Computed values

Formula; Functional; Electronic DOS in a window of about ±0.2 eV centered on the Fermi energy [states/eV per atom]; Fermi velocity averaged over the Fermi surface [10⁵ m/s]
simple cubic silicon; DFT (LDA); 0.423; 13.15